{"formula": "CH3CH2CH3 adsorbed on Si-terminated CoSi2(111)", "xc": "detailed balance with unit sticking on rev-vdW-DF2", "remark": "this method missed its lab check on binding energies", "base-10 logarithm of the desorption rate constant in s⁻¹ at 200 °C": 12.5, "base-10 logarithm of the desorption rate constant in s⁻¹ at 300 °C": 12.8, "base-10 logarithm of the desorption rate constant in s⁻¹ at 400 °C": 13.1}
{"formula": "F–H bond scission of HF* to F* + H* over Ru(0001)", "xc": "harmonic transition-state theory on RPBE//rev-vdW-DF2", "lg(k_fwd/s⁻¹) at 200 °C": 8.4, "lg(k_fwd/s⁻¹) at 300 °C": 9.0, "lg(k_fwd/s⁻¹) at 400 °C": 9.4, "log10 of the site-normalized backward rate constant in s⁻¹ at unit coverages, 300 °C": 4.7, "reactive sticking coefficient at 300 °C (log10)": -5.5}
{"formula": "clean (001) face of TiSi2 in the C54 structure", "case": "surface Ti atom (bonded to 8 Si, and to I and Hf of the adsorbate; level with the adsorbate-free surface's top heavy atom; one of 2 alike) beside intact adsorbed HfI4, coverage 0.64 × 10¹⁴ cm⁻²", "xc": "PBEsol ΔSCF on r²SCAN+rVV10 geometries", "remark": "its lab check passed, but had no case like this; the thin slab distorts; the surface is metastable, as it has a lower form", "Ti 2p3/2 chemical shift referenced to the substrate's own Ti 2p3/2 line [eV]": 0.50}
{"formula": "amorphous Al2O3 with 7.2×10¹⁴ OH/cm²", "case": "reaction O-[C4H12NSi]* + Mo(NMe2)4 → O-Mo(NMe2)3* + [C4H12NSi]NMe2 (Mo(NMe2)4 = tetrakis(dimethylamido)molybdenum) at a full inhibitor layer of bis(dimethylamino)dimethylsilane (bound by SiMe2(NMe2)2 + H* → SiC4H12N* + C2H7N; 1.8 per nm²), less one molecule per cell,, lateral cell area: 1.11 nm²", "xc": "HSE06-D3(BJ)//r²SCAN+rVV10", "remark": "not checked against measurements; from a constrained structure, not a true saddle; its electronic state is in doubt; one patch of a glass that a learned potential made; the slab has a lower form; the true top may be higher", "E_TS − E_IS, with the adsorbed state as initial state (IS) [eV]": 2.59}
{"formula": "hexagonal Pd2Si", "sg": "P-62m", "case": "Si-site vacancy (VSi), 2c sublattice of Si", "xc": "RPBE + dilute-defect thermodynamics", "remark": "not checked against measurements; the crystal distorts easily, so it may depend on the cell; a host atom left its site as it relaxed; may depend on the cell's size", "E_f,eff (low T, stoichiometric composition) [eV]": 1.14}
{"formula": "antiparallel bilayer of CdI2-type PbCl2 on InSe in AbbA CbA stacking", "case": "stacking order: bottom → top, anions: uppercase, in-plane lattices: strained to match", "xc": "HSE06 on r²SCAN+rVV10 geometries", "remark": "not checked against measurements", "valence-band maximum (VBM) energy referenced to the upper vacuum level, at a fraction 0.19 of the path from Γ to K [eV]": -6.283, "wavefunction weight on layer 1 from the bottom at the valence band edge E_v [%]": 96, "wavefunction weight on layer 2 from the bottom at the valence band edge E_v [%]": 4, "CBM energy at the Γ point referenced to the top-surface vacuum level [eV]": -4.212, "layer-resolved CBM weight (layer 1, numbered bottom to top) [%]": 91, "layer-resolved CBM weight (layer 2, numbered bottom to top) [%]": 9}
{"formula": "acac(ads) + NH3(ads) → Hacac(ads) + NH2(ads) on Mo(321)", "case": "Hacac: acetylacetone (enol), acac: acetylacetonate", "xc": "r²SCAN+rVV10//rev-vdW-DF2", "remark": "the same calculation in rev-vdW-DF2 missed its lab check", "barrier height from the separately adsorbed reactants [eV]": 0.88}
{"formula": "reduced-density amorphous InGaZnO4 (ρ = 5.53 g cm⁻³)", "case": "O atom (bonded to 1 In and 2 Ga; 2.89 Å from the defect) at an O vacancy holding one H (charge -1; as H on metal; the missing O was bonded to 1 In, 1 Ga and 1 Zn; nearest metals Ga at 1.8 Å, Zn at 1.9 Å, In at 2.6 Å, Ga at 2.8 Å and Ga at 3.4 Å)", "xc": "LAK on r²SCAN geometries", "remark": "such values missed their lab check; a learned potential made the glass; metals trap two of the electrons, and in HSE06 such forms are almost never as stable as charge +1", "oxygen-17 quadrupolar coupling C_Q [MHz]": 5.63}
{"formula": "gas-phase abstraction Ru(dmbd)(CO)3 + NH2 → Ru(CH3C(CH2)C(CH2)CH2)(CO)3 + NH3", "case": "dmbd: 2,3-dimethylbutadiene", "xc": "PBE0-D3(BJ)//ωB97X-D3(BJ)", "remark": "the same calculation in ωB97M-V missed its lab check on activation energies", "activation enthalpy ΔH‡ at 298 K for the doublet pathway from isolated reactants [kJ/mol]": 10.6}
{"formula": "bare RuAl(110) surface", "case": "surface Al atom (bonded to 6 Ru and 3 Al, and to N of the adsorbate; 0.2 Å above the adsorbate-free surface's top heavy atom) beside intact adsorbed ZrCp(NMe2)3, coverage 1.00 × 10¹⁴ cm⁻²", "xc": "r²SCAN+rVV10", "shortest Al–Ru bond length [Å]": 2.61, "d_max(Al–Ru) [Å]": 2.67, "smallest bond length d(Al–Al) [Å]": 2.97, "largest bond length d(Al–Al) [Å]": 2.99, "Al(surface)-N(adsorbate) bond distance [Å]": 2.25}
{"formula": "hydrogen loss from adsorbed SiHF2 (SiHF2* → SiF2* + H*) on the Ni/Si-terminated NiSi(010) slab with bulk axes b < a < c", "xc": "RPBE//rev-vdW-DF2", "forward activation barrier from the adsorbed reactant [eV]": 0.30}
{"formula": "the gas-phase dissociation Si2H5(NiPr2)⁻ → NiPr2⁻ + Si2H5", "case": "parent molecule: (diisopropylamino)disilane", "xc": "ωB97M-V//ωB97X-D3(BJ)", "remark": "not checked against measurements; the ion is at best metastable", "dissociation energy D_0 [eV]": 2.29}
{"formula": "near-interfacial V_O in an amorphous Al2O3/InGa3Zn2O8 bilayer, both layers amorphous", "case": "1.3 Å into the amorphous Al2O3 from interface 2, total charge +2, reaction: H in the O vacancy + H on a nearby anion → the vacancy + H2", "xc": "HSE06 + transition-state theory with a kT/h prefactor", "remark": "one path at one site in one model; not checked against measurements", "common logarithm of the zero-point-corrected back-reaction rate in s⁻¹ at 125 °C": 7.2, "common logarithm of the zero-point-corrected back-reaction rate in s⁻¹ at 400 °C": 9.8}
{"formula": "amorphous HfO2 with 6.7×10¹⁴ OH/cm²", "case": "reaction O-H* + HfCp2Me2 → O-Hf(C5H5)2Me* + CH4 (HfCp2Me2 = bis(cyclopentadienyl)dimethylhafnium) at a full inhibitor layer of trimethoxy(propyl)silane (bound by Si(nPr)(OMe)3 + H* → SiC5H13O2* + CH4O; 2.5 per nm²), less one molecule per cell,, 1.19 nm² supercell, gas pressure 10 Pa", "xc": "transition-state theory on rev-vdW-DF2//r²SCAN+rVV10", "remark": "not checked against measurements; one patch of a glass that a learned potential made; with estimated vibrations", "Arrhenius E_a of the reaction from the adsorbed state at 250 °C [eV]": 1.41, "log10 of the rate constant from the adsorbed state in s⁻¹ at 250 °C": -2.1, "log10 k_r (reverse reaction, k_r in s⁻¹) at 250 °C": -8.1, "log10 of the reactive sticking coefficient at 250 °C": -12.2}
{"formula": "monoclinic Hf0.5Zr0.5O2 (P21/c) alloyed with Si at 18.8% of the metal sites", "case": "relaxed lattice parameters and positions (zero stress), one Hf13Zr13Si6O64 SQS, no configurational averaging", "xc": "r²SCAN+rVV10", "remark": "not checked against measurements; the monoclinic phase is strongly distorted", "theoretical band gap E_g (counting any defect levels) [eV]": 4.3}
{"formula": "Si-rich hydrogenated amorphous silicon nitride (a-SiN:H, 13 at.% H, Si52N56H16 supercell)", "case": "reaction Si-H + HF → Si-F + H2 of one molecule with one Si-H bond, at one 1.47 Å bond picked as typical, with the attacked Si bonded to 1 H and 3 N, and the leaving H to 1 Si, in the product", "xc": "r²SCAN+rVV10", "remark": "the glass is a bond-switching model", "separation between the Si under attack and the incoming molecule's F [Å]": 1.59}
{"formula": "H loss from cyclic C(CH2CH3)CH2CH2CH2CH2* to cyclic C(CH2CH3)CH2CH2CH2CH* and adsorbed H on Si-terminated NiSi2(111)", "xc": "rev-vdW-DF2", "breaking C-H bond distance at the TS [Å]": 1.91, "ν‡ (magnitude of the imaginary frequency, fixed slab) [cm-1]": 500, "Q_ads^TS (Bader, net) [e]": -0.68, "change in forward activation energy on including zero-point energy [eV]": -0.20}
{"formula": "SiH3SiHSiH3 on Si-terminated TaSi2(10-12)", "xc": "rev-vdW-DF2", "remark": "this method missed its lab check; an adsorbate has partly split; some starts fell apart, so it may be short-lived", "E_f (vs. SiH4(g), H2(g)) [eV]": -1.43}
{"formula": "zincblende AlAs", "sg": "F-43m", "case": "H dopant on an As site (HAs), charge state 0, off-center H resembling a vacancy-interstitial pair, defect density 1e20 cm⁻³", "xc": "r²SCAN + T-matrix and Boltzmann transport", "remark": "this method missed its lab check", "LTC at 300 K with the defect modelled solely by its mass difference ΔM [W m-1 K-1]": 55.5, "lattice thermal conductivity at 300 K with defect scattering from force-constant changes only [W m-1 K-1]": 24.7}
{"formula": "diamond-cubic Ge", "sg": "Fd-3m", "case": "substitutional Ag dopant (AgGe), total magnetic moment 1 μB for q = -2 and 0 μB for q = -3", "xc": "r2SCAN", "remark": "one charge would lose its carrier to a band; the carrier changes its orbital on the way; from an extrapolated curve; such barriers missed their lab check, and real ones can be far lower", "electron capture barrier E_b (classical, CCD, initial charge state q = -2) [eV]": 0.30, "classical hole capture barrier at charge -3 from the configuration coordinate diagram [eV]": 1.79}
{"formula": "dried amorphous SiO2, with strained, exposed Si and 1.4 free OH per nm²", "case": "surface Si atom (bonded to 4 O, and to O of the adsorbate; 1.5 Å below the adsorbate-free surface's top heavy atom) beside intact adsorbed MeOH, coverage 0.69 per nm²", "xc": "r²SCAN+rVV10", "remark": "one small patch, and a learned potential made the glass; the surface is metastable, as it has a lower form", "shortest Si–O bond length [Å]": 1.68, "d_max(Si–O) [Å]": 1.74, "Si(surface)-O(adsorbate) bond distance [Å]": 1.84}
{"formula": "gas-phase reaction Te(NiPr2)2 → Te(NiPr2) + NiPr2", "xc": "PBE0-D3(BJ)", "remark": "not checked against measurements", "bond-breaking enthalpy at 298 K [kJ/mol]": 152.5, "molar reaction entropy Δ_rS_m at 298 K and 1 bar [J/(mol K)]": 207}
{"formula": "β-Si3N4(0001) termination carrying 6.0 NH2 + 6.0 NH per nm²", "case": "Hf atom (in C12H30HfN3; bonded to 3 N, and to 2 N of the surface) of the adsorbed product of the step N-H* + Hf(NEt2)4 → N-Hf(NEt2)3* + HNEt2, coverage 0.67 × 10¹⁴ cm⁻²", "xc": "r²SCAN ΔSCF on r²SCAN+rVV10 geometries", "remark": "not checked against measurements; the product may have lower forms; less sure for a transition metal in a compound", "core-level Hf 4f7/2 binding-energy shift (relative to Hf bonded to 4 N in gaseous Hf(NEt2)4) [eV]": -0.72, "initial-state part of the Hf 4f7/2 shift (relative to Hf bonded to 4 N in gaseous Hf(NEt2)4) [eV]": 0.08, "final-state (screening) part of the Hf 4f7/2 shift (relative to Hf bonded to 4 N in gaseous Hf(NEt2)4) [eV]": -0.80}
{"formula": "Ta(C2H4)Cl4* dissociation to TaCl4* + C2H4* on Al3Ta(110)-Al", "xc": "harmonic transition-state theory on optB88-vdW//rev-vdW-DF2", "remark": "the same calculation in rev-vdW-DF2 missed its lab check on barriers", "lg(k_fwd/s⁻¹) at 200 °C": 6.2, "lg(k_fwd/s⁻¹) at 300 °C": 7.5, "lg(k_fwd/s⁻¹) at 400 °C": 8.5}